First-principles data

According to r2SCAN+rVV10, the reaction N-H* + SiMe3(NMe2) → N-SiMe3* + HNMe2 (SiMe3(NMe2) = (dimethylamino)trimethylsilane) on NH2/NH3-terminated AlN(0001), with NH2 on 3/4 and NH3 on 1/4 of the topmost Al atoms (1.00 nm² cell) (remark: the polar slab has an unscreened field) has an atoms-in-molecules (AIM) charge of the reacting H atom at the transition state of 0.44 e and an atoms-in-molecules (AIM) charge of the reacting Si atom at the transition state of 2.87 e.
At the r2SCAN+rVV10 level, the reaction O-H* + AlEt3 → O-AlEt2* + C2H6 (first ligand exchange) on hydroxylated monoclinic HfO2(-111), with 2.3 terminal OH and 2.3 bridging OH per nm² (1.31 nm² cell) (remark: other bonds change too) shows a Bader partial charge of the reacting hydrogen atom at the transition state of 0.49 e, a Bader partial charge of the reacting aluminum atom at the transition state of 2.43 e and a Bader partial charge of the reacting carbon atom at the transition state of -0.64 e.
At the r2SCAN+rVV10 level, the reaction O-H* + HfCp2Cl2 → O-Hf(C5H5)2Cl* + HCl (HfCp2Cl2 = dichlorobis(cyclopentadienyl)hafnium) on O-terminated TiN(111) with 1 ML O on the sites of the next N layer and H on 1/3 of the O atoms (0.93 nm² cell) shows an atoms-in-molecules (AIM) charge of the reacting H atom at the transition state of 0.60 e, an atoms-in-molecules (AIM) charge of the reacting Hf atom at the transition state of 2.30 e and an atoms-in-molecules (AIM) charge of the reacting Cl atom at the transition state of -0.70 e.
At the r2SCAN+rVV10 level, the reaction N-H* + HfCp(NMe2)3 → N-Hf(C5H5)(NMe2)2* + HNMe2 (HfCp(NMe2)3 = (cyclopentadienyl)tris(dimethylamido)hafnium) at a full inhibitor layer of 2,2,6,6-tetramethyl-3,5-heptanedione (enol) (bound by Hthd + NH2* → C11H19O2* + NH3; 1.7 per nm²), less one molecule per cell, on amorphous Si3N4 film surface with NH2 and NH site densities of 4.3 and 4.3 nm⁻², respectively (1.16 nm² cell) (remark: one patch of a glass that a learned potential made; the reference layer relaxed to a lower form; the slab has a lower form) shows an atoms-in-molecules (AIM) charge of the reacting H atom at the transition state of 0.47 e and an atoms-in-molecules (AIM) charge of the reacting Hf atom at the transition state of 2.39 e.
At the r2SCAN+rVV10 level, the reaction O-H* + InCp → O-In* + CpH (InCp = (cyclopentadienyl)indium) on amorphous SiO2 surface bearing 4.1 OH groups per nm² (1.45 nm² cell) (remark: one patch of a glass that a learned potential made; the slab has a lower form) shows an atoms-in-molecules (AIM) charge of the reacting H atom at the transition state of 0.48 e and an atoms-in-molecules (AIM) charge of the reacting In atom at the transition state of 0.72 e.
According to r2SCAN+rVV10, the reaction OH* + Hacac → acac* + H2O (Hacac = acetylacetone (enol)) on amorphous TiO2 with 4.1 OH per nm² (1.46 nm² cell) (remark: one patch of a glass that a learned potential made) has an atoms-in-molecules (AIM) charge of the reacting H atom at the transition state of 0.66 e.
According to r2SCAN+rVV10, the reaction C7H5O* + H2O → benzaldehyde + OH* at a full inhibitor layer of benzaldehyde (bound by benzaldehyde → C7H5O* + ½ H2; 2.0 per nm²) on clean W(110) (1.48 nm² cell) has an atoms-in-molecules (AIM) charge of the reacting H atom at the transition state of 0.43 e.
At the r2SCAN+rVV10 level, the reaction O-H* + Hf(NEtMe)4 → O-Hf(NEtMe)3* + HNEtMe (first ligand exchange) on hydroxylated monoclinic ZrO2(001), with 7.5 bridging OH per nm² (1.07 nm² cell) (remark: crowded by its periodic images; charges from the smooth valence density) shows an AIM charge of the reacting H atom in the transition structure of 0.59 e, an AIM charge of the reacting Hf atom in the transition structure of 2.44 e and an AIM charge of the reacting N atom in the transition structure of -1.25 e.